[r²SCAN+rVV10] atomic H adsorbed on β-Si3N4(0001) with 6.0 OH and 6.0 NH per nm², coverage 0.67 per nm² (remark: the surface is metastable, as it has a lower form): surface distortion energy = 0.00 eV, interaction energy of adsorbate and substrate frozen in their adsorbed geometries = -0.12 eV, non-local van der Waals contribution to the adsorption energy = -0.05 eV, ΔE_ZPE on adsorption = 0.04 eV, highest harmonic ν̃ of the adsorbate = 256 cm-1
[r²SCAN+rVV10] HI adsorption on Si(100)-2×1 with a single H on each atom of every dimer, undissociated, 0.85 molecules/nm²: surface distortion energy = 0.00 eV, distortion energy of the adsorbate, E_dist,ads = 0.00 eV, interaction energy of adsorbate and substrate frozen in their adsorbed geometries = -0.16 eV, non-local van der Waals contribution to the adsorption energy = -0.13 eV, ΔE_ZPE on adsorption = 0.01 eV, highest harmonic ν̃ of the adsorbate = 2284 cm-1
[r²SCAN+rVV10] HfF4 adsorbed on amorphous SiO2 with 2.1 OSiMe3 and 2.1 OH per nm², coverage 0.69 per nm², intact (remark: distant slab atoms move, so it may depend on the cell's size; one small patch, and a learned potential made the glass; the surface is metastable, as it has a lower form): surface distortion energy = 0.46 eV, distortion energy of the adsorbate, E_dist,ads = 0.60 eV, interaction energy of adsorbate and substrate frozen in their adsorbed geometries = -2.55 eV, non-local van der Waals contribution to the adsorption energy = -0.36 eV, ΔE_ZPE on adsorption = 0.02 eV, highest harmonic ν̃ of the adsorbate = 697 cm-1
[r²SCAN+rVV10] 1,2,4-triazole adsorbed on Mo(110), with half a layer of O in threefold hollows (2×1), undissociated, 0.89 molecules/nm²: surface distortion energy = 0.26 eV, distortion energy of the adsorbate, E_dist,ads = 0.05 eV, interaction energy of adsorbate and substrate frozen in their adsorbed geometries = -1.69 eV, non-local van der Waals contribution to the adsorption energy = -0.37 eV
[r²SCAN+rVV10] bis(1-dimethylamino-2-propoxo)nickel adsorbed on bare Cu(111), coverage 0.67 per nm², intact (remark: partly dissociated, with a bond stretched by over 18%): surface distortion energy = 0.26 eV, distortion energy of the adsorbate, E_dist,ads = 2.71 eV, interaction energy of adsorbate and substrate frozen in their adsorbed geometries = -5.16 eV, non-local van der Waals contribution to the adsorption energy = -1.17 eV
[r²SCAN+rVV10] hexafluoroacetylacetone (enol) adsorbed on amorphous Al2O3 with 7.2 OH per nm², undissociated, 0.90 molecules/nm² (remark: one small patch, and a learned potential made the glass; the surface is metastable, as it has a lower form): surface distortion energy = 0.53 eV, distortion energy of the adsorbate, E_dist,ads = 0.77 eV, interaction energy of adsorbate and substrate frozen in their adsorbed geometries = -2.68 eV, non-local van der Waals contribution to the adsorption energy = -0.47 eV
[r²SCAN+rVV10] benzaldehyde adsorbed on bare Ru(0001), undissociated, 0.99 molecules/nm²: surface distortion energy = 0.27 eV, distortion energy of the adsorbate, E_dist,ads = 1.88 eV, interaction energy of adsorbate and substrate frozen in their adsorbed geometries = -5.97 eV, non-local van der Waals contribution to the adsorption energy = -0.93 eV
[r²SCAN+rVV10] HfF4 adsorbed on hydroxylated m-HfO2(-111), 2.3 terminal + 2.3 bridging OH nm⁻², undissociated, 0.76 molecules/nm²: surface distortion energy = 1.17 eV, distortion energy of the adsorbate, E_dist,ads = 1.48 eV, interaction energy of adsorbate and substrate frozen in their adsorbed geometries = -6.25 eV, non-local van der Waals contribution to the adsorption energy = -0.39 eV, ΔE_ZPE on adsorption = 0.05 eV, highest harmonic ν̃ of the adsorbate = 643 cm-1
[r²SCAN+rVV10] WCl6 adsorbed on TiN(111), with a full layer of NH in the places of the next N, coverage 1.08 per nm², intact (remark: an idealized termination): surface distortion energy = 0.13 eV, distortion energy of the adsorbate, E_dist,ads = 0.31 eV, interaction energy of adsorbate and substrate frozen in their adsorbed geometries = -2.61 eV, non-local van der Waals contribution to the adsorption energy = -0.42 eV
[r²SCAN+rVV10] In(acac)3 adsorbed on amorphous InGaZnO4 with 6.9 OH per nm², undissociated, 0.43 molecules/nm² (remark: partly dissociated, with a bond stretched by over 18%; one small patch, and a learned potential made the glass; the surface is metastable, as it has a lower form; a bond of the surface opens): surface distortion energy = 1.93 eV, distortion energy of the adsorbate, E_dist,ads = 2.11 eV, interaction energy of adsorbate and substrate frozen in their adsorbed geometries = -6.07 eV, non-local van der Waals contribution to the adsorption energy = -1.01 eV
[r²SCAN+rVV10] HexSH adsorbed on W(110), with half a layer of O in threefold hollows (2×1), undissociated, 0.88 molecules/nm² (remark: at best metastable, as a reacted form is lower in r2SCAN+rVV10): surface distortion energy = 0.21 eV, distortion energy of the adsorbate, E_dist,ads = 0.07 eV, interaction energy of adsorbate and substrate frozen in their adsorbed geometries = -1.93 eV, non-local van der Waals contribution to the adsorption energy = -0.72 eV
[r²SCAN+rVV10] θ-TaN(0001) with a full layer of NH in the next N sites and adsorbed SiH3(NiPr2), undissociated, 1.12 molecules/nm² (remark: an idealized termination): surface distortion energy = 0.01 eV, distortion energy of the adsorbate, E_dist,ads = 0.00 eV, interaction energy of adsorbate and substrate frozen in their adsorbed geometries = -0.66 eV, non-local van der Waals contribution to the adsorption energy = -0.52 eV
[r²SCAN+rVV10] thiophene adsorbed on hydroxylated anatase TiO2(001), with 4.7 terminal OH per nm², coverage 0.78 per nm², intact (remark: the real surface's reconstruction is left out): surface distortion energy = 0.03 eV, distortion energy of the adsorbate, E_dist,ads = 0.00 eV, interaction energy of adsorbate and substrate frozen in their adsorbed geometries = -0.59 eV, non-local van der Waals contribution to the adsorption energy = -0.28 eV
[r²SCAN+rVV10] SiH4 adsorbed on bare α-MoO3(010), coverage 0.77 per nm², intact (remark: at best metastable, as a reacted form is lower in r2SCAN+rVV10): surface distortion energy = 0.01 eV, distortion energy of the adsorbate, E_dist,ads = 0.00 eV, interaction energy of adsorbate and substrate frozen in their adsorbed geometries = -0.21 eV, non-local van der Waals contribution to the adsorption energy = -0.14 eV, ΔE_ZPE on adsorption = 0.04 eV, highest harmonic ν̃ of the adsorbate = 2250 cm-1
[r²SCAN+rVV10] atomic H adsorbed on GaAs(100)-(2×2), ending in As dimers with one H each, at an adsorbate coverage of 0.78 per square nanometre (remark: at best metastable, as a reacted form is lower in r2SCAN+rVV10; a bond of the surface opens): surface distortion energy = 1.79 eV, interaction energy of adsorbate and substrate frozen in their adsorbed geometries = -3.38 eV, non-local van der Waals contribution to the adsorption energy = -0.02 eV, ΔE_ZPE on adsorption = 0.21 eV, highest harmonic ν̃ of the adsorbate = 2187 cm-1
[r²SCAN+rVV10] atomic O adsorbed on bare monoclinic ZrO2(001), coverage 0.93 per nm² (remark: the surface is metastable, as it has a lower form): surface distortion energy = 1.12 eV, interaction energy of adsorbate and substrate frozen in their adsorbed geometries = -4.12 eV, non-local van der Waals contribution to the adsorption energy = -0.11 eV, ΔE_ZPE on adsorption = 0.08 eV, highest harmonic ν̃ of the adsorbate = 885 cm-1